DFT results

| formula | case | theory | remark | result |
|---|---|---|---|---|
| InGaZnO4 (R3m) with Si on 11.1% of the In sites (1.4×10²¹ cm⁻³) | crystal with Ga and Zn in separate layers, periodic array of neutral dopants, at the undoped r2SCAN lattice, no spin-orbit coupling | LAK on r²SCAN geometries | the same calculation in HSE06 missed its lab check | calculated bandgap shift of the undoped host with the same number of added electrons and a uniform compensating background 0.017 eV; increase in the optical gap ΔEg,opt (undoped host, equal electron density in jellium) 1.343 eV; optical effective mass of the undoped host with the same number of electrons added in a jellium background 0.465 m_0; unscreened plasma energy Ep of the undoped host with an equal conduction-electron density on a uniform positive background 2.01 eV |
| GaN (P63mc) with Zn on 2.78% of the Ga sites (1.2×10²¹ cm⁻³) | periodic array of neutral dopants, at the undoped r2SCAN lattice, no spin-orbit coupling | r2SCAN meta-GGA | the same calculation in HSE06 missed its lab check | calculated host band gap change from the same number of free holes alone (jellium countercharge, no dopant atoms) 0.029 eV; shift of the absorption edge to higher energy in the dopant-free host with the same number of holes in jellium 0.312 eV; hole optical mass in the jellium-doped pure host at equal carrier density 1.46 m_0; unscreened plasma frequency ħω_p (undoped host, same hole density, compensating jellium) 1.07 eV |
| InP (F-43m) with Mg on 6.25% of the In sites (1.2×10²¹ cm⁻³) | periodic array of neutral dopants, at the undoped r2SCAN+rVV10 lattice, no spin-orbit coupling | TASK on r²SCAN geometries | the same calculation in HSE06 missed its lab check | calculated host band gap change from the same number of free holes alone (jellium countercharge, no dopant atoms) 0.029 eV; shift of the absorption edge to higher energy in the dopant-free host with the same number of holes in jellium 0.529 eV; hole optical mass in the jellium-doped pure host at equal carrier density 0.526 m_0; unscreened plasma frequency ħω_p (undoped host, same hole density, compensating jellium) 1.79 eV |
| 4H-SiC (P63mc) with As on 2.78% of the C sites (1.3×10²¹ cm⁻³) | periodic array of neutral dopants, site beside 4 Si (hexagonal), at the undoped r2SCAN lattice, site symmetry 3m, no spin-orbit coupling | r2SCAN meta-GGA | the same calculation in HSE06 missed its lab check; another form is close in energy, and other methods may prefer it | calculated bandgap shift of the undoped host with the same number of added electrons and a uniform compensating background -0.012 eV; optical effective mass of the undoped host with the same number of electrons added in a jellium background 0.443 m_0; unscreened plasma energy Ep of the undoped host with an equal conduction-electron density on a uniform positive background 2.05 eV |
| Si (Fd-3m) with Al on 3.12% of the Si sites (1.5×10²¹ cm⁻³) | periodic array of neutral dopants, at the undoped r2SCAN lattice, no spin-orbit coupling | TASK on r²SCAN geometries | the same calculation in HSE06 missed its lab check | calculated host band gap change from the same number of free holes alone (jellium countercharge, no dopant atoms) 0.034 eV; hole optical mass in the jellium-doped pure host at equal carrier density 0.363 m_0; unscreened plasma frequency ħω_p (undoped host, same hole density, compensating jellium) 2.42 eV |
| Si:Te (Fd-3m, [Te] = 3.9×10²⁰ cm⁻³, 0.781% of Si sites) | without spin-orbit coupling, periodic arrangement of neutral dopant atoms, undoped bulk r2SCAN cell dimensions | LAK on r²SCAN geometries | the same calculation in HSE06 missed its lab check | calculated bandgap shift of the undoped host with the same number of added electrons and a uniform compensating background -0.004 eV; optical effective mass of the undoped host with the same number of electrons added in a jellium background 0.375 m_0; unscreened plasma energy Ep of the undoped host with an equal conduction-electron density on a uniform positive background 1.69 eV |
| InGaZnO4:Si (R3m, 25% substitution on the Zn site, [Si] = 3.1×10²¹ cm⁻³) | Ga and Zn on separate crystal planes, periodically arranged neutral dopants, cell fixed to the undoped r2SCAN one, spin-orbit interaction omitted | TASK on r²SCAN geometries | the same calculation in HSE06 missed its lab check | calculated bandgap shift of the undoped host with the same number of added electrons and a uniform compensating background -0.173 eV; increase in the optical gap ΔEg,opt (undoped host, equal electron density in jellium) 2.518 eV; optical effective mass of the undoped host with the same number of electrons added in a jellium background 0.762 m_0; unscreened plasma energy Ep of the undoped host with an equal conduction-electron density on a uniform positive background 3.33 eV |
| Te-substituted GaAs (F-43m, 1.56% Te occupancy on the As site, 3.4×10²⁰ cm⁻³) | without spin-orbit coupling, periodic arrangement of neutral dopant atoms, undoped bulk r2SCAN cell dimensions | LAK on r²SCAN geometries | the same calculation in HSE06 missed its lab check | calculated bandgap shift of the undoped host with the same number of added electrons and a uniform compensating background -0.004 eV |
| 2H-MoS2 (P63/mmc) substitutionally doped with phosphorus to 7.7×10²⁰ cm⁻³ (2.08% of the sulfur sites) | non-SOC calculation, bulk layered phase, ordered array of charge-neutral dopants, undoped lattice constants from r2SCAN+rVV10 | HSE06 on r²SCAN+rVV10 geometries | this method missed its lab check | calculated host band gap change from the same number of free holes alone (jellium countercharge, no dopant atoms) -0.056 eV; hole optical mass in the jellium-doped pure host at equal carrier density 0.774 m_0; unscreened plasma frequency ħω_p (undoped host, same hole density, compensating jellium) 1.17 eV |
| P-4m2 phase of Si3Ge with arsenic substituted for 0.694% of its silicon atoms (2.5×10²⁰ dopants per cm³) | ordered alloy, periodic array of neutral dopants, site beside 2 Si and 2 Ge, at the undoped r2SCAN lattice, site symmetry mm2, no spin-orbit coupling | LAK on r²SCAN geometries | the same calculation in HSE06 missed its lab check; another form is close in energy, and other methods may prefer it | calculated bandgap shift of the undoped host with the same number of added electrons and a uniform compensating background 0.002 eV |
| GaN:O (P6_3mc, N_O = 6.1×10²⁰ cm⁻³, substitutional on 1.39% of the N sublattice) | without spin-orbit coupling, periodic arrangement of neutral dopant atoms, undoped bulk r2SCAN cell dimensions | LAK on r²SCAN geometries | the same calculation in HSE06 missed its lab check | calculated bandgap shift of the undoped host with the same number of added electrons and a uniform compensating background -0.010 eV; increase in the optical gap ΔEg,opt (undoped host, equal electron density in jellium) 1.041 eV; optical effective mass of the undoped host with the same number of electrons added in a jellium background 0.373 m_0; unscreened plasma energy Ep of the undoped host with an equal conduction-electron density on a uniform positive background 1.50 eV |
| As-substituted 2H-WS2 (P63/mmc, 6.25% of the S sublattice, 2.3×10²¹ dopants/cm³) | non-SOC calculation, bulk layered phase, ordered array of charge-neutral dopants, undoped lattice constants from r2SCAN+rVV10 | r²SCAN on r²SCAN+rVV10 geometries | the same calculation in HSE06 missed its lab check | calculated host band gap change from the same number of free holes alone (jellium countercharge, no dopant atoms) 0.021 eV; hole optical mass in the jellium-doped pure host at equal carrier density 0.862 m_0; unscreened plasma frequency ħω_p (undoped host, same hole density, compensating jellium) 1.92 eV |
| Cd-substituted InP (F-43m, 3.12% Cd occupancy on the In site, 6.1×10²⁰ cm⁻³) | regular array of uncharged dopant atoms, r2SCAN+rVV10-optimized cell of the undoped host, spin-orbit effects omitted | LAK on r²SCAN geometries | the same calculation in HSE06 missed its lab check | calculated host band gap change from the same number of free holes alone (jellium countercharge, no dopant atoms) 0.009 eV; shift of the absorption edge to higher energy in the dopant-free host with the same number of holes in jellium 0.324 eV; hole optical mass in the jellium-doped pure host at equal carrier density 0.554 m_0; unscreened plasma frequency ħω_p (undoped host, same hole density, compensating jellium) 1.24 eV |
| Ta-substituted 2H-MoS2 (P63/mmc, 12.5% of the Mo sublattice, 2.3×10²¹ dopants/cm³) | non-SOC calculation, bulk layered phase, ordered array of charge-neutral dopants, undoped lattice constants from r2SCAN+rVV10 | LAK on r²SCAN+rVV10 geometries | the same calculation in HSE06 missed its lab check | calculated host band gap change from the same number of free holes alone (jellium countercharge, no dopant atoms) 0.011 eV; hole optical mass in the jellium-doped pure host at equal carrier density 0.978 m_0; unscreened plasma frequency ħω_p (undoped host, same hole density, compensating jellium) 1.80 eV |
| InAs (F-43m) with Si on 6.25% of the In sites (1.1×10²¹ cm⁻³) | periodic array of neutral dopants, at the undoped r2SCAN+rVV10 lattice, no spin-orbit coupling | TASK on r²SCAN geometries | the same calculation in HSE06 missed its lab check | calculated bandgap shift of the undoped host with the same number of added electrons and a uniform compensating background -0.037 eV |
| 3C-SiC (F-43m) with Te on 1.56% of the C sites (7.6×10²⁰ cm⁻³) | periodic array of neutral dopants, at the undoped r2SCAN lattice, no spin-orbit coupling | TASK on r²SCAN geometries | the same calculation in HSE06 missed its lab check | calculated bandgap shift of the undoped host with the same number of added electrons and a uniform compensating background -0.045 eV; optical effective mass of the undoped host with the same number of electrons added in a jellium background 0.346 m_0; unscreened plasma energy Ep of the undoped host with an equal conduction-electron density on a uniform positive background 2.45 eV |
| InAs (F-43m) with Ge on 3.12% of the In sites (5.6×10²⁰ cm⁻³) | periodic array of neutral dopants, at the undoped r2SCAN+rVV10 lattice, no spin-orbit coupling | r2SCAN meta-GGA | the same calculation in HSE06 missed its lab check | calculated bandgap shift of the undoped host with the same number of added electrons and a uniform compensating background -0.008 eV |
| Tl-substituted SiGe (F-43m, 1.56% Tl occupancy on the Ge site, 3.7×10²⁰ cm⁻³) | non-SOC calculation, ordered alloy host at its undoped r2SCAN lattice constants, periodic neutral impurity array | TASK on r²SCAN geometries | the same calculation in HSE06 missed its lab check | calculated host band gap change from the same number of free holes alone (jellium countercharge, no dopant atoms) 0.009 eV; hole optical mass in the jellium-doped pure host at equal carrier density 0.273 m_0; unscreened plasma frequency ħω_p (undoped host, same hole density, compensating jellium) 1.36 eV |
| InGaZnO4 (R3m) with Si on 6.25% of the Zn sites (7.7×10²⁰ cm⁻³) | crystal with Ga and Zn in separate layers, periodic array of neutral dopants, at the undoped r2SCAN lattice, site symmetry m, no spin-orbit coupling | r2SCAN meta-GGA | the same calculation in HSE06 missed its lab check | calculated bandgap shift of the undoped host with the same number of added electrons and a uniform compensating background 0.000 eV; increase in the optical gap ΔEg,opt (undoped host, equal electron density in jellium) 1.447 eV; optical effective mass of the undoped host with the same number of electrons added in a jellium background 0.497 m_0; unscreened plasma energy Ep of the undoped host with an equal conduction-electron density on a uniform positive background 2.06 eV |
| Ga-substituted 3C-SiC (F-43m, 0.926% of the Si sublattice, dopant concentration 4.5×10²⁰ cm⁻³) | without spin-orbit coupling, periodic arrangement of neutral dopant atoms, undoped bulk r2SCAN cell dimensions | r2SCAN meta-GGA | the same calculation in HSE06 missed its lab check | calculated host band gap change from the same number of free holes alone (jellium countercharge, no dopant atoms) 0.011 eV; hole optical mass in the jellium-doped pure host at equal carrier density 0.683 m_0; unscreened plasma frequency ħω_p (undoped host, same hole density, compensating jellium) 0.951 eV |
| Si3Ge (P-4m2) with Te on 6.25% of the Ge sites (7.5×10²⁰ cm⁻³) | ordered alloy, periodic array of neutral dopants, at the undoped r2SCAN lattice, no spin-orbit coupling | HSE06 on r²SCAN geometries | this method missed its lab check | calculated bandgap shift of the undoped host with the same number of added electrons and a uniform compensating background -0.077 eV |
| InP (F-43m) with C on 3.7% of the P sites (7.3×10²⁰ cm⁻³) | periodic array of neutral dopants, at the undoped r2SCAN+rVV10 lattice, no spin-orbit coupling | TASK on r²SCAN geometries | the same calculation in HSE06 missed its lab check | calculated host band gap change from the same number of free holes alone (jellium countercharge, no dopant atoms) 0.017 eV; shift of the absorption edge to higher energy in the dopant-free host with the same number of holes in jellium 0.385 eV; hole optical mass in the jellium-doped pure host at equal carrier density 0.503 m_0; unscreened plasma frequency ħω_p (undoped host, same hole density, compensating jellium) 1.41 eV |
| SiGe:Bi (F-43m, [Bi] = 1.5×10²¹ cm⁻³, 6.25% of the Si sublattice) | non-SOC calculation, ordered alloy host at its undoped r2SCAN lattice constants, periodic neutral impurity array | r2SCAN meta-GGA | the same calculation in HSE06 missed its lab check | calculated bandgap shift of the undoped host with the same number of added electrons and a uniform compensating background -0.017 eV |
| 4H-SiC (P63mc) at a substitutional Sb doping level of 7.6×10²⁰/cm³ (1.56% of C lattice sites) | periodic supercell, dopant charge state q = 0, h site next to 4 Si, undoped r2SCAN cell parameters, site point group 3m, SOC not included | r2SCAN meta-GGA | the same calculation in HSE06 missed its lab check; another form is close in energy, and other methods may prefer it | calculated bandgap shift of the undoped host with the same number of added electrons and a uniform compensating background -0.006 eV; optical effective mass of the undoped host with the same number of electrons added in a jellium background 0.420 m_0; unscreened plasma energy Ep of the undoped host with an equal conduction-electron density on a uniform positive background 1.58 eV |
| tetragonal SnO2 (P42/mnm) with 6.25% of the Sn atoms replaced by As (1.7×10²¹ cm⁻³) | without spin-orbit coupling, periodic arrangement of neutral dopant atoms, undoped bulk r2SCAN cell dimensions | r2SCAN meta-GGA | the same calculation in HSE06 missed its lab check | calculated bandgap shift of the undoped host with the same number of added electrons and a uniform compensating background -0.012 eV; increase in the optical gap ΔEg,opt (undoped host, equal electron density in jellium) 1.813 eV; optical effective mass of the undoped host with the same number of electrons added in a jellium background 0.453 m_0; unscreened plasma energy Ep of the undoped host with an equal conduction-electron density on a uniform positive background 2.29 eV |
| P63mc ZnO containing 1.2×10²¹ cm⁻³ of Lu_Zn substitutional defects (2.78% of Zn sites) | without spin-orbit coupling, periodic arrangement of neutral dopant atoms, undoped bulk r2SCAN cell dimensions | r2SCAN meta-GGA | the same calculation in HSE06 missed its lab check | calculated bandgap shift of the undoped host with the same number of added electrons and a uniform compensating background -0.025 eV; increase in the optical gap ΔEg,opt (undoped host, equal electron density in jellium) 1.335 eV; optical effective mass of the undoped host with the same number of electrons added in a jellium background 0.469 m_0; unscreened plasma energy Ep of the undoped host with an equal conduction-electron density on a uniform positive background 1.86 eV |
| Nb-substituted 2H-MoS2 (P63/mmc, 12.5% of the Mo sublattice, 2.3×10²¹ dopants/cm³) | non-SOC calculation, bulk layered phase, ordered array of charge-neutral dopants, undoped lattice constants from r2SCAN+rVV10 | r²SCAN on r²SCAN+rVV10 geometries | the same calculation in HSE06 missed its lab check | calculated host band gap change from the same number of free holes alone (jellium countercharge, no dopant atoms) 0.022 eV; hole optical mass in the jellium-doped pure host at equal carrier density 0.977 m_0; unscreened plasma frequency ħω_p (undoped host, same hole density, compensating jellium) 1.80 eV |
| P-4m2 phase of Si3Ge with arsenic substituted for 3.12% of its germanium atoms (3.8×10²⁰ dopants per cm³) | non-SOC calculation, ordered alloy host at its undoped r2SCAN lattice constants, periodic neutral impurity array | r2SCAN meta-GGA | the same calculation in HSE06 missed its lab check | calculated bandgap shift of the undoped host with the same number of added electrons and a uniform compensating background 0.000 eV |
| Si-substituted GaAs (F-43m, 3.7% Si occupancy on the Ga site, 8.1×10²⁰ cm⁻³) | without spin-orbit coupling, periodic arrangement of neutral dopant atoms, undoped bulk r2SCAN cell dimensions | TASK on r²SCAN geometries | the same calculation in HSE06 missed its lab check | calculated bandgap shift of the undoped host with the same number of added electrons and a uniform compensating background -0.015 eV |
| B-doped 3C-SiC (F-43m) with 3.12% of the C sites substituted (1.5×10²¹ cm⁻³) | without spin-orbit coupling, periodic arrangement of neutral dopant atoms, undoped bulk r2SCAN cell dimensions | r2SCAN meta-GGA | the same calculation in HSE06 missed its lab check | calculated host band gap change from the same number of free holes alone (jellium countercharge, no dopant atoms) 0.039 eV; hole optical mass in the jellium-doped pure host at equal carrier density 0.714 m_0; unscreened plasma frequency ħω_p (undoped host, same hole density, compensating jellium) 1.71 eV |
| InAs (F-43m) with Sn on 6.25% of the In sites (1.1×10²¹ cm⁻³) | periodic array of neutral dopants, at the undoped r2SCAN+rVV10 lattice, no spin-orbit coupling | HSE06 on r²SCAN geometries | this method missed its lab check | calculated bandgap shift of the undoped host with the same number of added electrons and a uniform compensating background -0.055 eV |
| ZnO (P63mc) with Ti on 2.08% of the Zn sites (8.8×10²⁰ cm⁻³) | periodic array of neutral dopants, at the undoped r2SCAN lattice, no spin-orbit coupling | TASK on r²SCAN geometries | the same calculation in HSE06 missed its lab check | calculated bandgap shift of the undoped host with the same number of added electrons and a uniform compensating background -0.093 eV; increase in the optical gap ΔEg,opt (undoped host, equal electron density in jellium) 1.509 eV; optical effective mass of the undoped host with the same number of electrons added in a jellium background 0.503 m_0; unscreened plasma energy Ep of the undoped host with an equal conduction-electron density on a uniform positive background 2.20 eV |